Computed values

- LiPdCu4 (P4/mmm): r²SCAN formation energy -0.13 eV/atom
- Na2Zn2AsP (P4mm): r²SCAN highest vibration at Γ, without the longitudinal shift 286 cm⁻¹, frequency of the strongest Raman line 217 cm⁻¹, scattering efficiency of the strongest Raman line above 50 cm⁻¹ 436.4 10⁻⁹ per cm and steradian, scattering efficiency of all the Raman lines above 50 cm⁻¹, longitudinal ones aside 1188.0 10⁻⁹ per cm and steradian, share of the strongest Raman line in the area of all above 50 cm⁻¹, longitudinal ones aside 37 %
- Bi2OS2 (P4/nmm): r²SCAN with spin-orbit coupling inversion energy by r2SCAN (negative if inverted) 2.36 eV
- nickel monoaluminide (P213): r²SCAN formation energy -0.64 eV/atom [measured: NiAl (β, Pm-3m): formation enthalpy = -118.5 kJ/mol, or -0.6141 eV/atom]